{"formula": "monoclinic Cd3ZnS2Se2", "sg": "Pm", "case": "+2.4% isotropic strain within the (001) plane", "xc": "PBEsol", "length of lattice vector a [Å]": 7.327, "unit cell dimension b [Å]": 4.227, "c [Å]": 7.076, "theoretical density [g/cc]": 5.051, "mean NN distance [Å]": 2.477, "shortest S–neighbor distance in the first coordination shell [Å]": 2.365}
{"formula": "wurtzite gallium nitride", "case": "ε_[11-20] = +1%, uniaxial", "xc": "PBEsol", "length of lattice vector a [Å]": 3.183, "c [Å]": 5.177, "theoretical density [g/cc]": 6.083, "mean NN distance [Å]": 1.947, "shortest N–neighbor distance in the first coordination shell [Å]": 1.947, "longest N bond length in the first coordination shell [Å]": 1.954, "measured": "unstrained GaN (hexagonal, P63mc): density 6.1 g/cm³ (293 K); unstrained GaN (wurtzite, P63mc): a = 3.189, c = 5.185 Å (298 K)"}
{"formula": "rhombohedral GeSb2S2Te2", "sg": "R3m", "xc": "rev-vdW-DF2", "length of lattice vector a [Å]": 4.072, "c [Å]": 38.41, "theoretical density [g/cc]": 5.738, "mean NN distance [Å]": 2.818}
{"formula": "trigonal HgZnSe2", "sg": "P3m1", "case": "+1% isotropic strain within the (0001) plane", "xc": "r²SCAN", "length of lattice vector a [Å]": 4.211, "c [Å]": 27.50, "theoretical density [g/cc]": 6.669, "mean NN distance [Å]": 2.529, "shortest Zn–neighbor distance in the first coordination shell [Å]": 2.437, "longest Zn bond length in the first coordination shell [Å]": 2.539}
{"formula": "monoclinic Ge2SiN4", "sg": "Cc", "case": "-4.5% isotropic strain within the (010) plane", "xc": "PBEsol", "length of lattice vector a [Å]": 6.449, "unit cell dimension b [Å]": 9.748, "c [Å]": 5.545, "theoretical density [g/cc]": 5.361, "mean NN distance [Å]": 1.758, "shortest Si–neighbor distance in the first coordination shell [Å]": 1.720}
{"formula": "trigonal disilicon carbide", "sg": "P3m1", "xc": "PBEsol", "length of lattice vector a [Å]": 3.058, "c [Å]": 18.68, "theoretical density [g/cc]": 2.993, "mean NN distance [Å]": 1.985, "shortest Si–neighbor distance in the first coordination shell [Å]": 1.875, "longest Si bond length in the first coordination shell [Å]": 2.608}
{"formula": "trigonal SnSi2CGe2", "sg": "P3m1", "xc": "PBE", "length of lattice vector a [Å]": 3.786, "c [Å]": 9.739, "theoretical density [g/cc]": 4.562, "mean NN distance [Å]": 2.298}
{"formula": "PdNiSi2", "sg": "Pmn21", "case": "-1% uniaxial strain along [001]", "xc": "PBEsol", "length of lattice vector a [Å]": 3.420, "unit cell dimension b [Å]": 5.359, "c [Å]": 5.766, "theoretical density [g/cc]": 6.954, "mean NN distance [Å]": 2.329, "shortest Pd–neighbor distance in the first coordination shell [Å]": 2.329}
{"formula": "cubic Lu3V3Sb4", "sg": "I-43d", "xc": "PBE", "length of lattice vector a [Å]": 10.01}
{"formula": "orthorhombic EuGa2Se4", "sg": "Cccm", "xc": "PBE+U", "length of lattice vector a [Å]": 6.351, "unit cell dimension b [Å]": 11.01, "c [Å]": 11.07}
{"formula": "Cs2LiGdCl6", "sg": "Fm-3m", "xc": "PBE+U", "length of lattice vector a [Å]": 10.68, "measured": "a = 10.534 Å (elpasolite (cubic K2NaAlF6 type), powder X-ray diffraction)"}
{"formula": "tetragonal manganese dioxide", "sg": "P42nm", "case": "ε_[110] = -0.5%, uniaxial", "xc": "r²SCAN", "length of lattice vector a [Å]": 4.377, "c [Å]": 2.864, "theoretical density [g/cc]": 5.263, "mean NN distance [Å]": 1.860, "shortest Mn–neighbor distance in the first coordination shell [Å]": 1.859, "longest Mn bond length in the first coordination shell [Å]": 1.894, "measured": "unstrained MnO2 (pyrolusite, P42/mnm): density 5.08 g/cm³"}
{"formula": "monoclinic Mn7CrP2As4", "sg": "Cm", "xc": "PBE", "length of lattice vector a [Å]": 13.11, "unit cell dimension b [Å]": 3.331, "c [Å]": 8.797, "angle between the a and c axes of the conventional cell [degrees]": 100.1}
{"formula": "rhombohedral LaSc2BO6", "sg": "R32", "xc": "PBE", "length of lattice vector a [Å]": 5.284, "c [Å]": 15.21, "theoretical density [g/cc]": 4.546, "mean NN distance [Å]": 1.804}
{"formula": "rhombohedral Ta5NbN6", "sg": "R3", "case": "12 GPa", "xc": "PBEsol", "length of lattice vector a [Å]": 5.311, "c [Å]": 18.07, "theoretical density [g/cc]": 12.21, "mean NN distance [Å]": 1.947, "shortest N–neighbor distance in the first coordination shell [Å]": 1.945, "longest N bond length in the first coordination shell [Å]": 2.084}
{"formula": "Zr2TiSnS8", "sg": "C2/m", "case": "+0.8% biaxial strain in the (100) plane", "xc": "PBE", "length of lattice vector a [Å]": 12.39, "unit cell dimension b [Å]": 7.463, "c [Å]": 7.344, "theoretical density [g/cc]": 3.557, "mean NN distance [Å]": 2.517, "shortest Ti–neighbor distance in the first coordination shell [Å]": 2.464}